First-principles data

HfTe2 (P-3m1), neutral Te vacancy, 27-atom cell, Hf-rich by PBE+D3(BJ) -> energy of formation 1.82 eV
NbWSe4 (Pmmn), neutral W-on-Nb antisite, 24-atom cell, from the pure elements by MACE-MPA-0 (machine-learned potential) (remark: doubtful: it includes the strain energy of another functional's geometry) -> energy of formation 0.99 eV
InGaN2 (P-4m2), neutral Ga-on-In antisite, 32-atom cell, from the pure elements by MACE-MPA-0 (machine-learned potential) -> energy of formation -1.10 eV
SnSi3Ge4 (R3m), neutral Ge vacancy (site 2 of 4), 32-atom cell, from the pure elements by revPBE (remark: doubtful: it includes the strain energy of another functional's geometry) -> energy of formation 2.29 eV
Ge2SiN4 (I-42d), neutral Si-on-Ge antisite, 28-atom cell, from the pure elements by rSCAN (remark: doubtful: it includes the strain energy of another functional's geometry) -> energy of formation -2.42 eV
PtPdSe2S2 (P21/c), neutral Se-on-Pd antisite, 24-atom cell, from the pure elements by DFT (PBEsol) (remark: doubtful: it includes the strain energy of another functional's geometry) -> energy of formation 1.55 eV
Sb₄SSe₅, neutral selenium vacancy (site 2 of 3) in a sheet, supercell size: 20 atoms, reference: pure elements by DFT (PBE) (remark: doubtful: it includes the strain energy of another functional's geometry) -> energy of formation 1.28 eV
LiF (Fm-3m), neutral Li vacancy, 32-atom cell, Li-rich by DFT (LDA) (remark: doubtful: it includes the strain energy of another functional's geometry) -> energy of formation 7.32 eV
Ag₅Pb₂O₆ (silver lead oxide) (P3̄1m), neutral oxygen vacancy, supercell size: 26 atoms, reference: pure elements by SevenNet-0 (machine-learned potential) -> energy of formation 1.62 eV
MgCdSn₂O₆ (magnesium cadmium tin oxide) (R3), neutral magnesium vacancy, supercell size: 40 atoms, reference: pure elements by MACE-MPA-0 (machine-learned potential) -> energy of formation 7.75 eV
MoTiS₂Se₂ (P6̄m2), neutral selenium vacancy, supercell size: 24 atoms, reference: pure elements by DFT (LDA) (remark: doubtful: it includes the strain energy of another functional's geometry) -> energy of formation 3.33 eV
W3S4Se2 (P3m1), neutral Se interstitial, 36-atom cell, from the pure elements by SevenNet-l3i5+D3(BJ) (machine-learned potential) -> energy of formation 2.88 eV
Ge₃N₄ (I4̄3d), neutral interstitial nitrogen, 28-atom simulation cell, Ge-rich chemical potentials by PBE+D3(BJ) (remark: doubtful: it includes the strain energy of another functional's geometry) -> energy of formation 3.89 eV
Al₂SeS (P6̄m2), neutral selenium vacancy, supercell size: 32 atoms, reference: pure elements by MACE-MPA-0+D3(BJ) (machine-learned potential) -> energy of formation 2.95 eV
La-Pd-Ga compound LaPdGa₆ (P4/mmm), neutral palladium-on-gallium antisite defect (next to 3 Ga and 2 Pd), supercell size: 32 atoms, reference: pure elements by SevenNet-l3i5 (machine-learned potential) -> energy of formation -0.58 eV
Se (P3121), neutral O interstitial, 27-atom cell, from the pure elements by r²SCAN+D4 (remark: doubtful: it includes the strain energy of another functional's geometry) -> energy of formation 0.14 eV
Zr3GeO8 (I-42m), neutral Zr vacancy (8-fold site), 24-atom cell, from the pure elements by DFT (LDA) (remark: doubtful: it includes the strain energy of another functional's geometry) -> energy of formation 18.09 eV
CaSbAsO6 (P312), neutral Cu interstitial, 27-atom cell, from the pure elements by DFT (PBEsol) -> energy of formation 2.94 eV
HfTaSe₄ (hafnium tantalum selenide) (P3̄m1), neutral hafnium vacancy, supercell size: 24 atoms, reference: pure elements by r²SCAN+rVV10 (remark: doubtful: it includes the strain energy of another functional's geometry) -> energy of formation 7.24 eV
InGa₂Al₂N₅ (indium gallium aluminum nitride) (Cm), neutral indium-on-aluminum antisite defect (site 2 of 2), supercell size: 30 atoms, reference: pure elements by PET-OMat-S (machine-learned potential) -> energy of formation 2.96 eV
Li₈PbO₆ (lithium lead oxide) (R3̄), neutral interstitial lithium, supercell size: 30 atoms, reference: pure elements by vdW-DF-cx -> energy of formation -0.44 eV
Mo-Zn compound MoZn₇ (Fm3̄m), neutral molybdenum vacancy, 32-atom simulation cell, Mo-rich chemical potentials by SevenNet-0 (machine-learned potential) -> energy of formation 1.31 eV
Ge₁₅Si (Pm), neutral germanium vacancy (site 2 of 15), 32-atom simulation cell, Ge-rich chemical potentials by DFT (PBEsol) (remark: doubtful: it includes the strain energy of another functional's geometry) -> energy of formation 2.39 eV
Zr3TiC4 (Pm-3m), neutral Ti vacancy, 32-atom cell, from the pure elements by SevenNet-0 (machine-learned potential) -> energy of formation 7.29 eV